Computed values

* LiAuO2 in C2/m, No. 12: PBEsol+D3(BJ) (remark: doubtful) hole mass (harmonic mean over directions) 1.665 m_e
* GeSbF5 in C2/c, No. 15: DFT-LDA (remark: doubtful) hole mass (harmonic mean over directions) 0.676 m_e